Calculated properties

ωB97M-V//ωB97X-D3(BJ) predicts that gaseous AlHMe (name: hydrido(methyl)aluminium) has a weight of Al-centered 3p orbitals in the vertical-ionization hole orbital of 46 %, a weight of Al-centered 3s orbitals in the vertical-ionization hole orbital of 27 %, a weight of H-centered 1s orbitals in the vertical-ionization hole orbital of 11 %, a weight of C-centered 2p orbitals in the vertical-ionization hole orbital of 8 %, a hole-orbital weight outside the occupied free-atom shells (vertical ionization) of 7 % and an RMS radius of the orbital vacated by vertical ionization of 1.8 Å.
ωB97M-V//ωB97X-D3(BJ) gives gaseous Al(tBu)2 (name: bis(tert-butyl)aluminium) a weight of Al-centered 3p orbitals in the vertical-ionization hole orbital of 46 %, a weight of Al-centered 3s orbitals in the vertical-ionization hole orbital of 21 %, a weight of C-centered 2p orbitals in the vertical-ionization hole orbital of 20 %, a weight of H-centered 1s orbitals in the vertical-ionization hole orbital of 4 %, a hole-orbital weight outside the occupied free-atom shells (vertical ionization) of 5 % and an RMS radius of the orbital vacated by vertical ionization of 2.0 Å.
ωB97M-V//ωB97X-D3(BJ) predicts that gaseous Al(SiMe3)Cl (name: chloro(trimethylsilyl)aluminium) has a weight of Al-centered 3p orbitals in the vertical-ionization hole orbital of 40 %, a weight of Al-centered 3s orbitals in the vertical-ionization hole orbital of 19 %, a weight of Si-centered 3p orbitals in the vertical-ionization hole orbital of 14 %, a weight of Cl-centered 3p orbitals in the vertical-ionization hole orbital of 7 %, a weight of C-centered 2p orbitals in the vertical-ionization hole orbital of 5 % and a hole-orbital weight outside the occupied free-atom shells (vertical ionization) of 8 %.
ωB97M-V//ωB97X-D3(BJ) predicts that gaseous AlMe(nBu) (name: butyl(methyl)aluminium) has a weight of Al-centered 3p orbitals in the vertical-ionization hole orbital of 45 %, a weight of Al-centered 3s orbitals in the vertical-ionization hole orbital of 25 %, a weight of C-centered 2p orbitals in the vertical-ionization hole orbital of 15 %, a weight of H-centered 1s orbitals in the vertical-ionization hole orbital of 4 %, a weight of C-centered 2s orbitals in the vertical-ionization hole orbital of 4 % and a hole-orbital weight outside the occupied free-atom shells (vertical ionization) of 6 %.